{"compound": "CpH adsorbed on bare Ru(0001)", "system": "non-dissociative adsorption, θ = 0.99 nm⁻²", "method": "r2SCAN+rVV10", "q_ads (Bader, net) [e]": -0.36, "adsorption-induced work function change [eV]": -0.99}